Computed values

r²SCAN+rVV10 on rescaled r²SCAN geometries gives O trapped at a vacancy of Ti in Ti2N in P42/mnm (remark: not checked against measurements) a log10 of the vacancy concentration per host atom required to trap 50% of the O at 100 °C of -6.1, a log10 of the vacancy concentration per host atom required to trap 50% of the O at 400 °C of -3.6 and a log10 of the vacancy concentration per host atom required to trap 50% of the O at 800 °C of -2.4. r2SCAN gives a Zn atom (bonded to 4 O; 2.86 Å from the defect) at an O vacancy holding two H (charge +2; as one H on metal and a hydroxyl; the missing O was bonded to 2 Ga and 1 Zn; nearest metals Ga at 1.9 Å, Ga at 2.0 Å, Zn at 2.9 Å, Ga at 3.3 Å and Ga at 3.3 Å) in amorphous In-Ga-Zn oxide (In:Ga:Zn = 1:3:2) (remark: not checked against measurements; a learned potential made the glass; without the cell's charged background, about 0.2 eV higher per unit of positive charge; with the core hole its sign may differ) an initial-state Zn 1s core-level binding energy shift relative to the Zn average in the defect-free film of 0.12 eV and an initial-state zinc 1s core-electron binding energy minus that of the same atom without the defect of 0.22 eV.